| Formula | Case | Method | Remark | Result |
|---|---|---|---|---|
| a-InZnO (In:Zn = 1:2) | Zn atom (bonded to 5 O at 1.89 to 2.40 Å), undefected host, quenched structure no. 4 | HSE06 on r2SCAN geometries | such values missed their lab check; a learned potential made the glass | C_Q(⁶⁷Zn) -30.1 MHz |
| the reaction CH3CH(CH3)OH* → CH3CH(CH3)O* + H* on Mo(110) precovered with 1.7 C6H6 per nm² | 1.75 nm² cell | optB88-vdW//rev-vdW-DF2 | the same calculation in rev-vdW-DF2 missed its lab check on clean surfaces' barriers; any barrier to entering the layer is left out | saddle-point energy with respect to the gaseous reactant -0.73 eV |